Simulation summary

Calculations on the reaction O-H* + Ru(EtCp)(NC4H4) → O-Ru(NC4H4)* + EtCpH (Ru(EtCp)(NC4H4) = (ethylcyclopentadienyl)(pyrrolyl)ruthenium) on amorphous SiO2 with 4.1 OH per nm² (1.45 nm² cell) with ωB97M-V//r²SCAN+rVV10 (remark: r2SCAN+rVV10 missed its lab check on barriers; a lower path may exist; one patch of a glass that a learned potential made; the reference surface relaxed to a lower form; the slab has a lower form) yield a transition-state energy referenced to the reactants at infinite separation of 0.59 eV.
With LAK on r²SCAN geometries, we obtain for an In atom (neighbours O at 2.12, 2.13, 2.18 and 2.24 Å; nearest metal Ga at 2.79 Å; 1.79 Å from the defect) with the most spin in its sphere at an O vacancy holding one H (charge 0; as H on metal; the missing O was bonded to 1 In, 1 Ga and 1 Zn; nearest metals Ga at 1.6 Å, In at 1.8 Å, Ga at 2.6 Å, Ga at 3.5 Å and Ga at 3.6 Å) in amorphous form of InGaZnO4 (remark: a learned potential made the glass; the structure isn't a minimum in HSE06; this form is never the stable one in HSE06) a site-projected s spin magnetisation (PAW sphere) of 0.075 electrons, a p-orbital spin population in the atom's PAW sphere of 0.085 electrons and a d-orbital spin population in the atom's PAW sphere of 0.009 electrons.
Calculations on the reaction CHNH* → CH* + NH* on Si-terminated NiSi2(111) with rev-vdW-DF2 (remark: not checked against measurements) yield a reaction energy for separately adsorbed reactants and products of 0.56 eV.
Calculations on a regular Si atom (as a self-trapping site) near the interface of monoclinic HfO2(001) on amorphous SiO2 (0.6 Å into the amorphous SiO2 from interface 1, at a site bonded to 4 O) with DFT-HSE06 (remark: one site in one model; the carrier is trapped on other atoms nearby) yield a total spin magnetisation in charge state +2 of 0.00 μB.
With DFT-r2SCAN, we obtain for a freestanding nanowire (growth direction [2-1-10], diameter 0.96 nm) of hexagonal Os (osmium) in P6_3/mmc (14 atoms per repeat) (remark: not checked against measurements; magnetic here, unlike the bulk, perhaps spuriously) a formation energy per atom relative to the parent bulk crystal at 0 K of 1.411 eV per atom and an excess energy per unit nominal surface area at 0 K of 3.85 J m⁻².
With PBEsol on HSE06 geometries, we obtain for the model's 4 Si atoms bonded to three Si and one Ge in the Si0.5Ge0.5 in a stack of HfO2/SiO2 on Si0.5Ge0.5(001) pseudomorphically strained to Si (remark: atoms' shifts narrowly missed their lab check; one small model of the interface; the alloy is an ordered stand-in; the frozen core made Si's shifts 12% too large in test molecules) an average initial-state Si 2p core-level shift relative to the mean binding energy inside the Si0.5Ge0.5 of -0.31 eV, a lower end of the range of initial-state Si 2p binding energy shifts from the average line inside the Si0.5Ge0.5 of -0.47 eV and a max. initial-state Si 2p CLS (vs. Si0.5Ge0.5-interior average) of -0.25 eV.
With DFT-r2SCAN, we obtain for cubic zinc-blende Al0.67Sc0.33N with Si substituted on 12.5% of the cation sites and 4.17% of the cation sites left vacant for charge compensation (stress-free, one quasi-random Al24Sc16Si6N48 cell) (remark: not checked against measurements) a total energy relative to the wurtzite structure of 98.0 meV per formula unit.
With DFT-r2SCAN, we obtain for an In atom (bonded to 5 O; 3.29 Å from the defect) at interstitial H (charge -1; as H on metal; nearest metals Ga at 1.6 Å, Ga at 2.1 Å, Zn at 2.9 Å, Ga at 3.2 Å and Ga at 3.2 Å) in amorphous oxide with a metal composition of In:Ga:Zn = 2:1:2 (remark: such values missed their lab check, which had only other elements; a learned potential made the glass; usually not the lowest form at this charge) a C_Q(¹¹⁵In) of 281 MHz and an asymmetry parameter of the nuclear quadrupole interaction of 0.69.